Computed values

We ran HISS+SOC on the (100) TaGeSb surface (P4/nmm, no. 129) (9.3 Å thick film) (remark: doubtful: it includes the strain energy of another functional's geometry) and found that its surface energy is 1.71 J/m².
We ran PET-MAD-S 1.6 (machine-learned potential) on the (100) ZrIr₂In surface (I4/mmm, no. 139) (4.3 Å thick film) and found that its surface energy is 1.87 J/m².
We ran SevenNet-0 (machine-learned potential) on the (112̄0) SrBeAsH surface (P3m1, no. 156) (7.9 Å thick film) and found that its surface energy is 0.53 J/m².
We ran BLYP on the (11-20) surface of FeCo2Ni (R3m) (7.4 Å film) (remark: doubtful: it includes the strain energy of another functional's geometry) and found that its surface energy is 2.03 J/m².
When the (100) surface of LaAu3As2 (P-1) (8.4 Å film) is calculated with HSEsol (remark: doubtful: it includes the strain energy of another functional's geometry), the surface energy is 0.75 J/m².
We ran MACE-MPA-0+D3(BJ) (machine-learned potential) on the (010) MgCd₄Se₂Te₃ surface (Cm, no. 8) (8.9 Å thick film) and found that its surface energy is 0.38 J/m².
We ran DFT (LDA) on the (010) TaW₂Mo surface (Immm, no. 71) (4.5 Å thick film) (remark: doubtful: it includes the strain energy of another functional's geometry) and found that its surface energy is 3.52 J/m².
We ran hybrid DFT (HSE06) on the (001) HfPd₈Al₂ surface (Immm, no. 71) (6.1 Å thick film) (remark: doubtful: it includes the strain energy of another functional's geometry) and found that its surface energy is 1.50 J/m².
We ran hybrid DFT (HSE06) on the (111) Mn₃Rh surface (Pm3̄m, no. 221) (4.1 Å thick film) (remark: doubtful: it includes the strain energy of another functional's geometry) and found that its surface energy is 2.46 J/m².
We ran Stillinger-Weber (force field) on the (010) ordered CdS₀.₆Se₀.₄ surface (Cm, no. 8) (8.4 Å thick film) and found that its surface energy is 0.85 J/m².
When the (110) RbUAuSe₃ surface (Cmcm, no. 63) (7.9 Å thick film) is calculated with DFT-PBEsol, the surface energy is 0.52 J/m².
We ran SevenNet-l3i5 (machine-learned potential) on the (010) Sc₂Ni₂Zn surface (Immm, no. 71) (10.2 Å thick film) and found that its surface energy is 1.40 J/m².
We ran WC on the (001) RhNi₄Cu₄ surface (I4/mmm, no. 139) (3.5 Å thick film) (remark: doubtful: it includes the strain energy of another functional's geometry) and found that its surface energy is 2.50 J/m².
When the (001) Ba₂NiO₄ surface (I4/mmm, no. 139) (12.9 Å thick film) is calculated with DFT (r2SCAN), the surface energy is 0.34 J/m².
We ran SevenNet-l3i5 (machine-learned potential) on the (0001) TmH₃ surface (P6₃/mmc, no. 194) (12.8 Å thick film) and found that its surface energy is 0.79 J/m².
We ran EAM (force field) on the (100) Co₇Cu surface (Imm2, no. 44) (6.1 Å thick film) and found that its surface energy is 2.20 J/m².
We ran hybrid DFT (HSE06) on the (110) surface of InNiGe (F-43m) (10.4 Å film) (remark: doubtful: it includes the strain energy of another functional's geometry) and found that its surface energy is 1.00 J/m².
When the (100) Ba₂MgP₂ surface (Cmc2₁, no. 36) (6.6 Å thick film) is calculated with BEEF-vdW (remark: doubtful: it includes the strain energy of another functional's geometry), the surface energy is 0.88 J/m².
We ran r²SCAN+SOC on the (110) Ba₂Ca₃Ag₂ surface (C2/m, no. 12) (4.2 Å thick film) (remark: doubtful: it includes the strain energy of another functional's geometry) and found that its surface energy is 0.53 J/m².
We ran PET-OMAD-S (machine-learned potential) on the (010) Zr₅CN₄ surface (Immm, no. 71) (4.6 Å thick film) and found that its surface energy is 1.52 J/m².
When the (0001) Rb₂KAs surface (P6₃/mmc, no. 194) (10.7 Å thick film) is calculated with SevenNet-0 (machine-learned potential), the surface energy is 0.06 J/m².
We ran MACE-MPA-0 (machine-learned potential) on the (110) RuPdP surface (F4̄3m, no. 216) (9.8 Å thick film) and found that its surface energy is 1.35 J/m².
When the (100) TiAl₂ surface (Pmmn, no. 59) (6.2 Å thick film) is calculated with DFT-PBEsol, the surface energy is 1.55 J/m².
When the (100) VCo₄Ga₃ surface (I4/mmm, no. 139) (6.0 Å thick film) is calculated with MACE-MPA-0 (machine-learned potential), the surface energy is 1.64 J/m².